{"compound": "ordered W0.5Mo0.5", "space_group": "Cmmm", "system": "(100) surface plane, 7.8-Å-thick slab", "method": "GGA-PBE", "WF [eV]": 3.41}